{"compound": "rhombohedral SnGe3Si10", "space_group": "R3m, no. 160", "method": "GFN1-xTB (tight binding)", "DOS within ~0.4 eV of EF [states/eV per atom]": 0.102}
{"compound": "trigonal Ta2Mo2S5Se3", "space_group": "P3m1, no. 156", "system": "scandium-on-tantalum substitution (next to 3 S and 3 Se), 1 out of 6", "method": "optB88-vdW", "DOS within ~0.4 eV of EF [states/eV per atom]": 0.328}
{"compound": "trigonal Ba3Sc2BiO9", "space_group": "P-3m1, no. 164", "method": "rev-vdW-DF2", "DOS within ~0.4 eV of EF [states/eV per atom]": 0.564}
{"compound": "IrCo5Al2", "space_group": "Amm2", "method": "vdW-DF2", "DOS within ~0.4 eV of EF [states/eV per atom]": 1.373, "spin polarisation in the vicinity of the Fermi level [%]": -54.61, "highest spin moment of any atom [μB]": 1.396}